Task: estimate the HSE result for Au4In3Sb [No. 139] (remark: doubtful).
Answer: DOS near E_F (about ±0.4 eV) 0.284 states/eV per atom

Task: estimate the HSE result for a P-for-Si substitution (P_Si) in Zr2TaSiC4 [No. 156] (1 in 4).
Answer: DOS near E_F (about ±0.4 eV) 0.290 states/eV per atom

Q: What does GGA-PBEsol give for a Nb-for-Sc substitution (Nb_Sc) (9-fold site) in Sc5Si2Sb [No. 69] (1 in 20)?
A: The DOS near E_F (about ±0.4 eV) is 1.181 states/eV per atom.

Q: What does r²SCAN+SOC give for a neutral Hf vacancy (next to 2 C and 2 N) in Hf8C2N3 [C2/m] (26-atom cell)?
A: The DOS near E_F (about ±0.4 eV) is 0.437 states/eV per atom.

Q: What does GGA-PBEsol give for a vanadium-for-Mo substitution (next to 8 W) in TaW3Mo4 [No. 47] (1 in 16)?
A: The DOS near E_F (about ±0.4 eV) is 0.475 states/eV per atom.

Task: estimate the r²SCAN result for a neutral W vacancy defect (Vac_W) (next to 4 Ge and 6 Si) in ordered W0.5Mo0.5Ge0.25Si1.75 [No. 99] (48-atom cell).
Answer: DOS near E_F (about ±0.4 eV) 0.167 states/eV per atom

Q: What does LDA give for a neutral Al vacancy defect (Vac_Al) in Mg6ZnAl [No. 187] (48-atom cell) (remark: doubtful)?
A: The DOS near E_F (about ±0.4 eV) is 0.352 states/eV per atom.

Task: estimate the SG4 result for Ca2Ir4ZnP3 [No. 115].
Answer: DOS near E_F (about ±0.4 eV) 0.401 states/eV per atom

Task: estimate the GGA-PBEsol result for a neutral Al vacancy defect (Vac_Al) in Ti4Fe5Al [No. 123] (40-atom cell).
Answer: DOS near E_F (about ±0.4 eV) 0.830 states/eV per atom, near-E_F spin polarization -12.78 %, total spin magnetic moment of the cell 1.532 μ_B and largest atomic spin magnetic moment 0.220 μ_B

Task: estimate the r²SCAN+rVV10 result for a neutral Mg vacancy defect (Vac_Mg) (site 1 of 2) in Mg3Pd12Al [No. 123] (32-atom cell).
Answer: DOS near E_F (about ±0.4 eV) 0.810 states/eV per atom

Task: estimate the r²SCAN+rVV10 result for Pd4NiCu3 [P4/mmm].
Answer: DOS near E_F (about ±0.4 eV) 0.672 states/eV per atom, near-E_F spin polarization -42.93 % and largest atomic spin magnetic moment 1.121 μ_B

Task: estimate the WC result for Pd14ZnAl [No. 123].
Answer: DOS near E_F (about ±0.4 eV) 1.118 states/eV per atom

Q: What does r²SCAN+SOC give for a neutral Pd vacancy defect (Vac_Pd) (site 1 of 2) in CaYPd6 [No. 187] (24-atom cell)?
A: The DOS near E_F (about ±0.4 eV) is 0.565 states/eV per atom.

Task: estimate the GGA-PBEsol result for a Lu-for-Sc substitution (Lu_Sc) (8-fold site) in Sc5Ge3 [No. 193] (1 in 20).
Answer: DOS near E_F (about ±0.4 eV) 0.658 states/eV per atom

Q: What does r²SCAN+SOC give for Sn substituting for Sb in Sc4SbTe3 [Cmmm] (1 in 4)?
A: The DOS near E_F (about ±0.4 eV) is 0.650 states/eV per atom.

Q: What does vdW-DF-cx give for a neutral In vacancy (10-fold site) in CaPd2In7 [I4/mmm] (30-atom cell)?
A: The DOS near E_F (about ±0.4 eV) is 0.434 states/eV per atom.

Task: estimate the WC result for MgRh2Si [No. 123].
Answer: DOS near E_F (about ±0.4 eV) 0.351 states/eV per atom

Q: What does HSE give for Y substituting for La (13-fold site) in La3Zn2 [I4/mmm] (1 in 15)?
A: The DOS near E_F (about ±0.4 eV) is 0.761 states/eV per atom.

Task: estimate the GGA-PBEsol result for a neutral Mn-on-Cu antisite (Mn_Cu) in BaCuMnSe3 [No. 63] (36-atom cell).
Answer: DOS near E_F (about ±0.4 eV) 0.375 states/eV per atom, near-E_F spin polarization 80.99 %, total spin magnetic moment of the cell 30 μ_B and largest atomic spin magnetic moment 3.919 μ_B

Task: estimate the SCAN+rVV10 result for Mg4Pt2AgPd5 [No. 12].
Answer: DOS near E_F (about ±0.4 eV) 0.435 states/eV per atom

Q: What does GGA-PBEsol give for a Li-for-Mg substitution (Li_Mg) in MgZrRuRh [No. 99] (1 in 8)?
A: The DOS near E_F (about ±0.4 eV) is 0.526 states/eV per atom.

Task: estimate the GGA-PBEsol result for a neutral Sc vacancy defect (Vac_Sc) in ScGe3 [No. 63] (32-atom cell).
Answer: DOS near E_F (about ±0.4 eV) 0.396 states/eV per atom

Task: estimate the HSE result for an As-for-S substitution (As_S) in CoRh2S4 [No. 227] (12.5% As) (remark: doubtful: this method may have relaxed the cell to another structure than the given one).
Answer: DOS near E_F (about ±0.4 eV) 0.296 states/eV per atom

Q: What does HISS give for a Zn-for-In substitution (Zn_In) in MgSc2In [No. 123] (1 in 8)?
A: The DOS near E_F (about ±0.4 eV) is 0.466 states/eV per atom.

Q: What does HSE give for Zr5Co2Ga [I4/mcm]?
A: The DOS near E_F (about ±0.4 eV) is 0.701 states/eV per atom.

Task: estimate the MS-PBEl result for Ti substituting for Hf in VHf2TaC4 [R-3m] (1 in 8).
Answer: DOS near E_F (about ±0.4 eV) 0.324 states/eV per atom

Task: estimate the r²SCAN result for Ni2Pd4AgBi [No. 123].
Answer: DOS near E_F (about ±0.4 eV) 0.717 states/eV per atom, near-E_F spin polarization -49.51 %, Voigt–Reuss–Hill shear modulus 42.20 GPa, E_Hill 115.0 GPa, elastic stiffness constant C11 213.3 GPa and elastic stiffness constant C12 69.59 GPa

Q: What does GGA-PBEsol give for a Mn-for-Cr substitution (Mn_Cr) in Ba3Cr2O8 [No. 166] (1 in 4)?
A: The DOS near E_F (about ±0.4 eV) is 0.346 states/eV per atom, the near-E_F spin polarization is 86.78 %, the total spin magnetic moment of the cell is 5 μ_B and the largest atomic spin magnetic moment is 1.441 μ_B.

Q: What does optB88-vdW give for an Au-for-Cu substitution (Au_Cu) in YCu4Al2 [No. 139] (1 in 16)?
A: The DOS near E_F (about ±0.4 eV) is 0.363 states/eV per atom.

Task: estimate the r²SCAN result for a neutral Al-on-Pt antisite (Al_Pt) (next to 2 Al, 1 Ge, 4 Pt and 4 Sc) in Sc2Pt4AlGe [No. 38] (24-atom cell).
Answer: DOS near E_F (about ±0.4 eV) 0.317 states/eV per atom

Q: What does HISS give for a neutral S vacancy defect (Vac_S) (site 1 of 2) in Y8Ge3PS4 [No. 166] (32-atom cell)?
A: The DOS near E_F (about ±0.4 eV) is 0.174 states/eV per atom.

Task: estimate the AM05 result for a Zn-for-Cu substitution (Zn_Cu) in Pd7Cu2 [No. 162] (25% Zn).
Answer: DOS near E_F (about ±0.4 eV) 1.212 states/eV per atom